[HSE] ScMgIrSn (F-43m): calculated bandgap = 1.05 eV
[r²SCAN] BaSc2S4 (Pnma): electron DOS effective mass = 0.72 m_0, CB effective density of states at 300 K = 1.5e+19 per cm³, energy separation to the next conduction band = 0.21 eV, m_h* = 0.87 m_0, effective hole mass for density of states calculations = 1.2 m_0, VB effective density of states at 300 K = 3.3e+19 per cm³
[r²SCAN] Tl3CaCd2F9 (P-3m1): electron occupation of the 6s subshell per thallium atom = 1.9, centre of gravity of the occupied Tl 6s states with respect to the top of the valence band = -1.80 eV, electron occupation of the 6p subshell per thallium atom = 0.4, centre of gravity of the occupied Tl 6p states with respect to the top of the valence band = -2.08 eV, electron occupation of the 4d subshell per cadmium atom = 9.9, centre of gravity of the occupied Cd 4d states with respect to the top of the valence band = -4.79 eV
[r2SCAN+rVV10] GaZr2Te4 (P2/m): electron occupation of the 4s subshell per gallium atom = 1.8, mean energy of the filled gallium 4s states measured from the Fermi level = -4.55 eV, electron occupation of the 4p subshell per gallium atom = 1.3, electron occupation of the 4d subshell per zirconium atom = 2.9, mean energy of the filled zirconium 4d states measured from the Fermi level = -2.87 eV, electron occupation of the 5s subshell per tellurium atom = 1.7
[r²SCAN] Y4CSe (P2/m): avg. Bader vol. (Y) = 25.0 Å3, avg. Bader vol. (C) = 22.4 Å3, avg. Bader vol. (Se) = 32.5 Å3
[r²SCAN] Cs2In2(Te4O10)(TeO3)2 (P-1): shear modulus G = 18.4 GPa, E-modulus = 46.5 GPa, negative ratio of transverse to axial strain = 0.27, mass density = 5.26 g cm⁻³, bulk modulus = 28.3 GPa, universal anisotropy = 1.7
[r2SCAN+rVV10] C11H21N3 (Cc): electron effective mass at 3° from the a axis = 1.1 m_0, electron effective mass along b = 1.5 m_0, effective electron mass at 3° to the ab-plane normal = 1.7 m_0
[r2SCAN+rVV10] C24H40CoN2Si2 (P-1): average volume per atom = 8.9 Å³/atom
[r²SCAN] Ta2NbMo3 (P4/mmm): formation energy per atom = -0.18 eV atom⁻¹
[r2SCAN shifted to the HSE06 gap] CsBaPaO4 (I4mm): refractive index at 589 nm (E ⊥ c) = 1.89, refractive index at 589 nm for light polarized along c = 1.97
[r²SCAN] SrTc2F11 (I4/mcm): average volume per atom = 15.5 Å³/atom
[r²SCAN] Ti6Ni5Ga (P-1): elastic constant C24 = 1.0 GPa, elastic constant C25 = -5.3 GPa, elastic constant C26 = -2.0 GPa, elastic constant C34 = 1.8 GPa, elastic constant C35 = -0.3 GPa, elastic constant C36 = -7.0 GPa